transition-state theory on ωB97M-V//r2SCAN+rVV10 predicts that the reaction O-H* + RuCpEt(CO)2 → O-RuEt(CO)2* + CpH (RuCpEt(CO)2 = dicarbonyl(cyclopentadienyl)(ethyl)ruthenium) at a full inhibitor layer of bis(dimethylamino)dimethylsilane (bound by SiMe2(NMe2)2 + H* → SiC4H12N* + C2H7N; 0.7 per nm²) on SiOCH, modeled as methylated amorphous SiO2 with 2.8 Si-CH3 and 1.4 OH per nm² (1.45 nm² cell, gas at 10 Pa) (remark: not checked against measurements; one patch of a glass that a learned potential made; the slab may have a lower form; with estimated vibrations) has an activation energy for reaction out of the adsorbed state from the Arrhenius equation at 250 °C of 2.02 eV, a log10 of the forward rate constant from the adsorbed state (s⁻¹) at 250 °C of -7.1, a log10(k_−1/s⁻¹) for the reverse step at 250 °C of 9.1, an Arrhenius activation energy for desorption of the gaseous product at 250 °C of 0.93 eV, a base-10 logarithm of the product desorption rate constant in s⁻¹ at 250 °C of 8.6 and a log10 of the reactive uptake coefficient at 250 °C of -19.5.

transition-state theory on r2SCAN+rVV10 predicts that the reaction [C6H17N2Si]* + Ru(PhEt)(Et-chd) → [C6H17N2Si]Ru(PhEt)* + Et-chd (Ru(PhEt)(Et-chd) = (1-ethyl-1,4-cyclohexadiene)(ethylbenzene)ruthenium) at a full inhibitor layer of bis(dimethylamino)dimethylsilane (bound by SiMe2(NMe2)2 → SiC6H17N2* + ½ H2; 1.9 per nm²) on clean ruthenium (0001) surface (1.57 nm² cell, gas at 10 Pa) (remark: not checked against measurements; from a constrained structure, not a true saddle; with estimated vibrations) has an activation energy for reaction out of the adsorbed state from the Arrhenius equation at 250 °C of 2.80 eV, a log10 A (s⁻¹), reaction from the adsorbed state, 250 °C of 15.0, a log10 of the forward rate constant from the adsorbed state (s⁻¹) at 250 °C of -12.0, a log10(k_−1/s⁻¹) for the reverse step at 250 °C of 2.2 and a log10 of the reactive uptake coefficient at 250 °C of -24.7.

transition-state theory on rev-vdW-DF2//r2SCAN+rVV10 predicts that the reaction O-H* + HfI4 → O-HfI3* + HI at a full inhibitor layer of trimethoxy(propyl)silane (bound by Si(nPr)(OMe)3 + H* → SiC5H13O2* + CH4O; 2.5 per nm²) on a-HfO2 slab with 6.7 surface OH per nm² (1.19 nm² cell, gas at 10 Pa) (remark: not checked against measurements; an unconfirmed saddle; one patch of a glass that a learned potential made; with estimated vibrations) has an activation energy for reaction out of the adsorbed state from the Arrhenius equation at 250 °C of 1.05 eV, a log10 of the forward rate constant from the adsorbed state (s⁻¹) at 250 °C of 2.1, a log10(k_−1/s⁻¹) for the reverse step at 250 °C of 1.5 and a log10 of the reactive uptake coefficient at 250 °C of -12.1.

transition-state theory on r2SCAN+rVV10 predicts that the reaction N-H* + MoO2Br2 → N-MoO2Br* + HBr at a full inhibitor layer of acetylacetone (enol) (bound by Hacac + NH2* → C5H7O2* + NH3; 3.4 per nm²), less one molecule per cell, on amorphous Si3N4 surface with 4.3 NH2 nm⁻² and 4.3 NH nm⁻² (1.16 nm² cell, gas at 10 Pa) (remark: not checked against measurements; from a constrained structure, not a true saddle; its edge-sharing tetrahedra may be unusually reactive; one patch of a glass that a learned potential made; the products lie above the transition state; the slab has a lower form; with estimated vibrations) has an activation energy for reaction out of the adsorbed state from the Arrhenius equation at 400 °C of 1.11 eV, a log10 A (s⁻¹), reaction from the adsorbed state, 400 °C of 13.2, a log10 of the forward rate constant from the adsorbed state (s⁻¹) at 400 °C of 4.9 and a log10 of the reactive uptake coefficient at 400 °C of -5.8.